Computed values

When a (010)-oriented orthorhombic Ta$_{2}$HfC$_{3}$ surface (Immm, no. 71) (slab: large) is calculated with BEEF-vdW, on RPBE's structures, the BEEF-vdW oxygen adsorption energy E$_{ads}$ is -0.19 eV.
We ran BEEF-vdW, on RPBE's structures on a (010)-oriented orthorhombic HfSc$_{4}$N$_{5}$ surface (Immm, no. 71) and found that its BEEF-vdW oxygen adsorption energy E$_{ads}$ is -0.17 eV.
When a (001)-oriented monoclinic Pd$_{2}$BaSe$_{4}$ surface (P2$_{1}$/m, no. 11) is calculated with BEEF-vdW, on RPBE's structures, the BEEF-vdW oxygen adsorption energy E$_{ads}$ is 1.20 eV, the CO adsorption energy (BEEF-vdW) is -0.41 eV and the ΔE_O* − ΔE_CO* (BEEF-vdW) is 1.61 eV.
We ran BEEF-vdW, on RPBE's structures on the (110) surface of Ta3Al2C (P4132) and found that its BEEF-vdW oxygen adsorption energy E$_{ads}$ is -2.54 eV.
We ran BEEF-vdW, on RPBE's structures on the (100) surface of Ti4CN3 (Pm-3m) and found that its BEEF-vdW oxygen adsorption energy E$_{ads}$ is -0.52 eV.
When a (101)-oriented orthorhombic RhScSb surface (Pnma, no. 62) (slab: large) is calculated with BEEF-vdW, on RPBE's structures, the BEEF-vdW oxygen adsorption energy E$_{ads}$ is -1.50 eV.
When a (0001)-oriented C14 Laves phase Re$_{2}$Y surface is calculated with BEEF-vdW, on RPBE's structures, the BEEF-vdW oxygen adsorption energy E$_{ads}$ is -2.23 eV.
We ran BEEF-vdW, on RPBE's structures on a (001)-oriented orthorhombic FeMnZr surface (Amm2, no. 38) and found that its BEEF-vdW oxygen adsorption energy E$_{ads}$ is -2.89 eV.
We ran BEEF-vdW, on RPBE's structures on a (11-20)-oriented rhombohedral Fe$_{17}$Dy$_{2}$C$_{3}$ surface (R-3m, no. 166) and found that its BEEF-vdW oxygen adsorption energy E$_{ads}$ is -2.24 eV, its BEEF-vdW carbon adsorption energy E$_{ads}$ is 1.08 eV and its E$_{ads}$(C) − E$_{ads}$(O) (BEEF-vdW) is 3.32 eV.
We ran BEEF-vdW, on RPBE's structures on the (010) surface of WMo (Cmmm) and found that its BEEF-vdW oxygen adsorption energy E$_{ads}$ is -1.88 eV, its BEEF-vdW nitrogen adsorption energy E$_{ads}$ is -1.82 eV and its E$_{ads}$(N) − E$_{ads}$(O) (BEEF-vdW) is 0.06 eV.
When the (0001) surface of PtSe (R-3m) is calculated with BEEF-vdW, on RPBE's structures, the BEEF-vdW oxygen adsorption energy E$_{ads}$ is 1.92 eV, the OOH adsorption energy (BEEF-vdW) is 4.22 eV and the ΔE_O* − ΔE_OOH* (BEEF-vdW) is -2.30 eV.
We ran BEEF-vdW, on RPBE's structures on a (110)-oriented cubic CdRh$_{2}$Sc surface (Fm-3m, no. 225) and found that its BEEF-vdW oxygen adsorption energy E$_{ads}$ is -0.54 eV.